Within r²SCAN, HfMoC2 (R-3m) is found to have a formation enthalpy of -0.52 eV per atom.
PdAg₃ (#139) was studied in r²SCAN, where its calculated energy band gap equals 0.00 eV.
Ba₂MgMoN₄ (#152) was studied in HSE06, where its calculated energy band gap equals 3.32 eV.
Within r2SCAN+rVV10, NaLi4InO4 (P2/m) is found to have a volume per atom of 9.5 Å3/atom.